Simulation summary

When a slab model of the monoclinic HfO2 (100) surface (P21/c, free-standing, 6 cation layers) (adsorbate-free) is calculated with one-shot HSE06 on r2SCAN+rVV10 orbitals and geometries (remark: not checked against measurements; the k-mesh can miss a band edge), the ionization energy averaged over both surfaces is 8.30 eV, the mean electron affinity of the two faces is 2.92 eV and the calculated band gap Eg (counting any surface states) is 5.38 eV.
When CaZrO3 perovskite (+2% biaxial strain in the (110) film plane, Pnma symmetry) is calculated with r2SCAN+rVV10 (remark: not checked against measurements), the Zr-site ECoN is 6, the maximum displacement of zirconium atoms from their ideal sites is 0.00 angstrom and the maximum displacement of oxygen atoms from their ideal sites is 0.63 angstrom.
When the reaction PH2C(CH3)3(g) → PHC(CH3)3* + H* (dissociative adsorption) at the two atoms of one dimer (bare Si and bare Si) on Si(001)-(2×1) with all other surface sites capped by Cl (surface supercell of 2.36 nm²) is calculated with r2SCAN+rVV10 (remark: not checked against measurements), the ΔE_ads before reaction (negative if bound) is -2.06 eV and the ΔE_rxn from the separated reactants to the product is -2.40 eV.
We ran r2SCAN+rVV10 on the reaction Si-O + HF → Si-F + H-O of one molecule with one Si-O bond in amorphous Si2N2O (at one 1.63 Å bond picked for a low transition state, with the attacked Si bonded to 3 O and 1 N, and the leaving O to 2 Si at an angle of 120° to the bond) (remark: barely checked against measurements; a learned potential made the glass; probably about 0.2 eV too low, to judge by coupled cluster on molecules; the attacked bond doesn't fully break) and found that its transition-state energy relative to the gas-phase molecule and pristine glass is 0.01 eV and its reaction barrier measured from the molecule's most stable state beside the bond is 0.63 eV.
We ran a collision-limit estimate on CCSD(T)//PBE0-D3(BJ) on the gas-phase reaction Rh(Me-amd)(CO)2 → Rh(CO)2 + Me-amd (Me-amd: N,N'-dimethylacetamidinato) (remark: not checked against measurements; the program warned about an electronic state) and found that its common logarithm of an upper bound on the high-pressure-limit rate constant in s⁻¹ at 200 °C is -25.5, its common logarithm of an upper bound on the high-pressure-limit rate constant in s⁻¹ at 300 °C is -17.5 and its common logarithm of an upper bound on the high-pressure-limit rate constant in s⁻¹ at 400 °C is -11.8.
We ran r2SCAN on Al2Mg (I4_1/amd, No. 141) (remark: not checked against measurements) and found that its dimensionless electron–phonon coupling λel-ph is 0.460, its λtr (∥ a) is 0.409, its λtr along the c axis is 0.417 and its ω_log is 22.6 meV.
We ran r2SCAN with half a core hole on the mean spectrum of 64 random O atoms in amorphous InGaZnO4 (defect-free, 1 eV broadening, energy scale calibrated to ZnO's measured peak) (remark: such values missed their lab check; a learned potential made the glass) and found that its oxygen K-edge XAS onset (0.25 Mb cross-section threshold) is 531.97 eV, its centroid energy of the O K-edge absorption spectrum between 528 and 548 eV is 538.87 eV and its energy of the absorption maximum in the single-peaked O K-edge spectrum is 537.6 eV.
We ran r2SCAN+rVV10 on the etch step (*O)SiF3 + HF(g) + H2O(g) → *OH + H2O(g) + SiF4(g) (HF breaking the last Si-O back bond, with H2O as the proton's relay; once the site has reacted with 2 HF) on amorphous SiO2 with 1.4 free OH per nm² (at the Si that starts bonded to F at 1.56, F at 1.57, F at 1.58 and O at 1.59 Å, whose 1.59 Å bond breaks, 1.45 nm² cell) (remark: one patch of a glass that a learned potential made; one site of one small amorphous model; the surface is metastable, as it has a lower form) and found that its zero-point energy correction to the reaction energy from separated reactants to separated products is 0.06 eV.
We ran HSE06 (partly with r2SCAN force constants) + T-matrix and Boltzmann transport on a C substitutional on B (CB) in cubic AsB (F-43m, No. 216) (neutral charge state, 1 unpaired electron, defect concentration 1 × 10²⁰ cm⁻³) (remark: the same calculation in r2SCAN missed its lab check; leaves out scattering by the defect's spin or reorientation; rough, as its electronic state depends on the k-points; the force constants are rough) and found that its mean inverse phonon lifetime at 1.5 THz from the defect mass difference alone is 5.5e-05 ns⁻¹, its mean inverse phonon lifetime at 2 THz from the defect mass difference alone is 0.00018 ns⁻¹, its mean inverse phonon lifetime at 3 THz from the defect mass difference alone is 0.0010 ns⁻¹, its mean inverse phonon lifetime at 4 THz from the defect mass difference alone is 0.0047 ns⁻¹, its mean inverse phonon lifetime at 6 THz from the defect mass difference alone is 0.016 ns⁻¹ and its mean inverse phonon lifetime at 8 THz from the defect mass difference alone is 0.0037 ns⁻¹.
We ran ωB97M-V//ωB97X-D3(BJ) on the gas-phase dissociative electron attachment e⁻ + Mo(MeCp)(CO) → Mo(CO) + MeCp⁻ (remark: not checked against measurements; a ground state's spin is unsure) and found that its 0 K thermochemical threshold energy is 2.49 eV.
When Ru(C6H6)(C4H6)⁺ → Ru(C4H6)⁺ + C6H6 (gas phase) (ligand: butadiene) is calculated with ωB97M-V//ωB97X-D3(BJ) (remark: not checked against measurements), the energy change on dissociation at 0 K is 3.00 eV.
We ran DD-PBE0 on HSE06 geometries on a vacancy of Zr in monoclinic ZrO2 (P21/c) (charge -1, spin 1/2, about C1 symmetry, nucleus: Zr with 7 O at 1.92 to 2.75 Å, 2.75 Å from the atom with the most spin) (remark: the state is in doubt; the isotropic part is numerically unsure by about 3 MHz; the isotropic part lacks core polarization) and found that its a_iso(⁹¹Zr) is 2.19 MHz.
When the gas-phase dissociative electron attachment e⁻ + Zr(CH2tBu)Cl3 → ZrCl3 + CH2tBu⁻ is calculated with ωB97M-V//ωB97X-D3(BJ) (remark: not checked against measurements), the 0 K thermochemical threshold energy is 2.78 eV.
We ran ωB97X-D3(BJ) on the gas-phase TS for HfCl4 + Si(OH)(CH3)(OSiH3)2 → Hf(OSi(CH3)(OSiH3)2)Cl3 + HCl (singlet path; second reactant: a molecular model of a silanol beside a methyl; surface modeled: a low-k organosilicate) (remark: another of the model's groups binds in the highest saddle, which may lie too low) and found that its imaginary frequency magnitude is 442 cm^-1, its bond length d_Hf–O of the additional bond between the two reacting species is 2.31 angstrom, its Hf–O Mayer BO (additional inter-reactant bond) is 0.31 and its sum of Hirshfeld charges on the atoms of the first reactant is -0.04 e.
We ran scalar-relativistic Hartree-Fock on the Te + Pb system (two neutral atoms in free space) (lowest-energy state found, with respect to the isolated atoms) (remark: not checked against measurements; lacks spin-orbit coupling, which matters here) and found that its potential energy of interaction with the atoms 1.2 Å apart is 159.1 eV, its potential energy of interaction with the atoms 1.3 Å apart is 104.6 eV, its potential energy of interaction with the atoms 1.4 Å apart is 69.48 eV, its potential energy of interaction with the atoms 1.5 Å apart is 46.40 eV, its potential energy of interaction with the atoms 1.6 Å apart is 30.88 eV and its potential energy of interaction with the atoms 1.8 Å apart is 12.93 eV.
We ran r2SCAN on HfO2 in the polar orthorhombic Pca2_1 structure with Al replacing 12.5% and Si replacing 6.25% of the cations, charge-balanced by vacancies on 3.12% of the O sites (fully relaxed Hf26Al4Si2O62 supercell, one special quasi-random structure) (remark: not checked against measurements) and found that its calculated band gap Eg (counting any defect levels) is 4.42 eV.
When a F substitutional on C (FC) in 4H-CSi (P6_3mc, No. 186) (4H polytype, charge 0, spin 1/2, on the quasi-cubic site of C, about Cs symmetry, nucleus: Si with 4 C at 1.87 to 1.89 Å, 3.33 Å from the atom with the most spin) is calculated with r2SCAN on HSE06 geometries (remark: the isotropic part lacks core polarization), the Fermi-contact hyperfine coupling a for silicon-29 is -44.6 MHz and the A_dip(²⁹Si) (A∥ = A_iso + 2A_dip) is -3.65 MHz.
When MeSH adsorbed on bare θ-TaN(0001), ending in Ta (coverage 1.12 per nm², intact) is calculated with r2SCAN+rVV10 (remark: the surface is metastable, as it has a lower form; at best metastable, as a reacted form is lower in r2SCAN+rVV10), the net charge of the adsorbed species by Bader partitioning is -0.40 e and the work function shift upon adsorption is -1.05 eV.
When ZrO2:Si (Pca2₁, Si on 6.25% of cation sites) (polar-phase (001) in-plane lattice, ε∥ = +3%, this phase in its lowest-energy epitaxial orientation, single quasirandom Zr30Si2O64 supercell) is calculated with PBEsol (remark: not checked against measurements; the best-oriented polar phase is strongly distorted), the shortest axis of the pseudocubic unit cell is 4.955 angstrom, the intermediate pseudo-cubic cell parameter is 5.189 angstrom and the maximum pseudocubic lattice parameter is 5.449 angstrom.
When off-center N on Si's site in Mo3Si (Pm-3n) is calculated with r2SCAN, the Ω_rel (supercell size: 216 sites) is -0.9 Å^3, the shortest defect–Mo distance is 1.96 angstrom, the displacement of the N defect atom from its site center is 0.99 angstrom and the Bader net charge of the nitrogen atom forming the defect is -1.33 e.
We ran r2SCAN-D4//ωB97X-D3(BJ) on the gas-phase dissociation Ti(iPr)(OMe)3 → Ti(OMe)3 + iPr (remark: not checked against measurements) and found that its energy required to break the bond at T = 0 K is 2.09 eV.
When a surface Ti atom (bonded to 5 N, and to C of the adsorbate; 0.1 Å above the adsorbate-free surface's top heavy atom) beside intact adsorbed pyridine on clean TiN(100) (coverage 0.86 × 10¹⁴ cm⁻²) is calculated with RPBE ΔSCF on r2SCAN+rVV10 geometries (remark: its lab check passed, but had no case like this; its calibration, in a metal, may not carry over), the binding energy of the Ti 2p3/2 photoemission line (zero at the Fermi level, calibrated using one measured line) is 454.95 eV.
We ran scalar-relativistic Hartree-Fock on an isolated pair of neutral V and Pd atoms (lowest electronic state found, head-on collision, by centre-of-mass energy) (remark: not checked against measurements) and found that its turning-point distance for a collision energy of 3 eV is 1.819 angstrom, its turning-point distance for a collision energy of 10 eV is 1.556 angstrom, its turning-point distance for a collision energy of 30 eV is 1.295 angstrom, its turning-point distance for a collision energy of 100 eV is 1.033 angstrom, its turning-point distance for a collision energy of 300 eV is 0.809 angstrom and its turning-point distance for a collision energy of 1000 eV is 0.599 angstrom.
When the loosely packed step along the [11-2] direction on the (111) facet of NiSi2 (CaF2 structure, single-trilayer step on unreconstructed (132) vicinal, complete Si/Ni/Si terraces of width 7.6 Å, next-to-lowest-energy PBEsol edge termination at the center of the chemical potential window, 5-coordinate Si as its least coordinated site, 1 additional Si per edge repeat compared with bulk plus terraces) is calculated with r2SCAN+rVV10 on rescaled PBEsol geometries (remark: such dipoles came out smaller than the few measured ones), the electric dipole moment of one repeat length of step (positive for work function change ΔΦ < 0) is -0.268 D.